Computed values

compound & space group & case & measured & method & remark & result \\
\hline
Ag1 Al1 Hg2 Se4 & I$\bar{4}$2m, no. 121 & - & - & DFT-HSE06 & - & computed direct gap E$_{g}$^dir 0.98 eV \\
Mn4 Ni1 S5 & I4/m, no. 87 & - & - & r2SCAN+rVV10 & - & average electron effective mass 5.42 m_0 \\
Pt2InS3 & P-3m1 & - & - & DFT-r2SCAN & - & magnetization M 0.00 μB/atom \\
B6 Cu1 Si1 & Cmce, no. 64 & - & - & DFT-r2SCAN & - & formation energy per atom 0.03 eV per atom \\
BaThAsTe & R3m & - & - & r2SCAN+rVV10 & - & volume 33.6 Å3/atom \\
Sn2SeI2 & R-3m & - & - & rev-vdW-DF2 & - & magnetization M 0.00 μB/atom \\
Ca1 N2 Zr1 & R$\bar{3}$m, no. 166 & - & - & DFT-r2SCAN & - & high-frequency relative permittivity 8.59; frequency of the lowest-lying optical mode 133 1/cm; max. Gamma-point phonon frequency (incl. LO/TO splitting) 615 1/cm; highest principal index of refraction 3.03; largest principal value of Z*(Zr) 6.43 e \\
As1 Se1 Y1 & Pnma, no. 62 & - & - & DFT-r2SCAN & - & ⟨σ$_{abs}$⟩/V over the 400–700 nm band for a small sphere in H₂O 12.8 μm² per μm³ \\
2H-molybdenum disulfide & P6$_{3}$/mmc, no. 194 & - & density = 4.9982 g/cm³ (molybdenite, 299 K, X-ray diffraction), cohesive energy = 1488.1 kJ/mol, or 5.1411 eV per atom (molybdenite-2H, 298 K, enthalpy of atomisation from thermochemical data) & r2SCAN+rVV10 & - & calculated density 4.90 g/cm3; decomposition energy (negative if stable) -259 meV atom⁻¹; cohesive energy per atom 5.04 eV per atom \\
B1 Be1 P1 V2 & P$\bar{6}$m2, no. 187 & - & - & DFT-r2SCAN & - & magnetization M 0.00 μB/atom \\
RbCuS4 & C2/c & - & - & DFT-r2SCAN & - & calculated density 3.04 g/cm3; decomposition energy (negative if stable) 15 meV atom⁻¹; cohesive energy per atom 3.25 eV per atom \\
O3 Sb1 Sc1 & Pnma, no. 62 & - & - & DFT-r2SCAN & without LO-TO splitting & highest-frequency Γ mode without LO–TO splitting 590 1/cm \\
B2 S4 Zn1 & I$\bar{4}$, no. 82 & - & - & DFT-r2SCAN & - & magnetization M 0.00 μB/atom \\
La4PdTl12 & Im-3m & - & - & r2SCAN, Reuss's bound at 300 K & - & r2SCAN Reuss-averaged bulk modulus at 300 K 49.7 GPa \\
Ge1 H1 K1 Si1 & P3m1, no. 156 & - & - & DFT-r2SCAN & - & computed Kane parameter E$_{p}$ for the transition across the lowest direct bandgap 13.53 eV; computed absorption onset relative to the band gap 0.05 eV \\
Ca2BiN & Cmcm & - & - & r2SCAN+rVV10 & - & magnetization M 0.00 μB/atom \\
B2 Co2 La1 N1 & I4/mmm, no. 139 & - & - & DFT-r2SCAN & - & r2SCAN plasma frequency 2.79 eV; r2SCAN square-wire resistivity ρ (w = 8 nm, T = 300 K) 42.1 micro-ohm cm; phonon-limited resistivity at 77 K from the Ziman formula (r2SCAN) 2.55 micro-ohm cm; relative temperature coefficient of the electron-phonon resistivity, d(ln ρ)/dT, at 300 K 0.43 % per K; electron transport lifetime τ$_{tr}$ at 300 K (Drude model, r2SCAN) 27.7 fs; r2SCAN electrical resistivity anisotropy ratio (max/min) 1.26 \\
Br8 Ga2 Mg1 & C2/m, no. 12 & - & - & DFT-HSE06 & - & computed direct gap E$_{g}$^dir 4.25 eV \\
cubic rubidium germanium bromide & Pm$\bar{3}$m, no. 221 & temperature: 300 & - & PET-OMAD, anharmonic (SCPH) (on a structure that the potential relaxed and DFT didn't) & - & minimum static SCPH frequency in the supercell at 300 K with a machine-learning interatomic potential -9 1/cm; SCPH static frequency of the lowest cell-doubling phonon at 300 K with an MLIP -9 1/cm; static-limit frequency of the softest q = 0 optical phonon (if polar) at 300 K from SCPH with a machine-learned force field 31 1/cm; σ^A(300 K) from SCPH using an ML potential 0.56; temperature above which the structure is dynamically stable by SCPH with a machine-learning interatomic potential 420 K \\
Br5 Rb1 Sn2 & I4/mcm, no. 140 & - & - & r2SCAN+rVV10 & - & volume 31.9 Å3/atom \\
lead sulfide & P4/m, no. 83 & - & PbS (rocksalt, Fm-3m): smallest direct gap = 0.41 eV (300 K) & DFT-r2SCAN & - & computed direct gap E$_{g}$^dir 0.46 eV \\
CrAsTe & Pmn21 & - & - & r2SCAN+rVV10 & - & maximum local moment m$_{max}$ 2.91 μB; saturation magnetization 0.53 T; absolute spin polarisation at the Fermi level 99 %; energy advantage of parallel spin alignment over the best alternative arrangement 33.6 meV per magnetic atom \\
Al1 Y2 & Pnma, no. 62 & - & - & DFT-r2SCAN & - & formation energy per atom -0.34 eV per atom \\
tin disulfide & Fd$\bar{3}$m, no. 227 & - & SnS2 (P-3m1): electronic permittivity = 5.7 (along c, infrared reflectivity) & DFT-r2SCAN & - & high-frequency relative permittivity 6.46 \\
Ca1 H6 Lu1 Na1 & P$\bar{6}$, no. 174 & - & - & GW (G0W0 from r2SCAN) & - & computed band gap 5.26 eV \\
sodium hexafluoroaluminate & R3, no. 146 & - & - & DFT-r2SCAN & - & decomposition energy (negative if stable) 14 meV atom⁻¹ \\
Li9NS3 & Pm-3m & - & - & DFT-r2SCAN & - & volume 12.7 Å3/atom \\
LiMgPd2 & Fm-3m & - & - & DFT-r2SCAN & - & minimum over directions of the r2SCAN phonon-limited resistivity ρ at 300 K 2.99 micro-ohm cm; r2SCAN electrical resistivity anisotropy ratio (max/min) 1; phonon-limited resistivity at 77 K from the Ziman formula (r2SCAN) 0.51 micro-ohm cm; temperature coefficient of resistivity (TCR) due to electron-phonon scattering at 300 K, calculated with r2SCAN 0.37 % per K; electron transport lifetime τ$_{tr}$ at 300 K (Drude model, r2SCAN) 37.0 fs; r2SCAN plasma frequency 6.64 eV \\
Ca1 H2 Mg1 Pb4 & P4mm, no. 99 & - & - & DFT-r2SCAN & - & magnetization M 0.00 μB/atom \\
Ba1 Be1 Pb3 & Pm$\bar{3}$m, no. 221 & - & - & DFT-r2SCAN & - & formation energy per atom -0.07 eV per atom \\
Tc2RhSi2 & I4/mmm & - & - & DFT-r2SCAN & - & ω$_{log}$ (r2SCAN) 12.5 meV; r2SCAN London penetration depth λ$_{L}$ in the clean limit 62 nm; ξ$_{0}$ (clean limit, r2SCAN) 37 nm; relative spread of the superconducting gap Δ$_{k}$ across the Fermi surface in r2SCAN 45 %; λ⟨ω²⟩ (r2SCAN) 345 meV² \\
Cu3 S2 Ta1 Te2 & Cmm2, no. 35 & - & - & DFT-HSE06 & - & computed direct gap E$_{g}$^dir 2.46 eV \\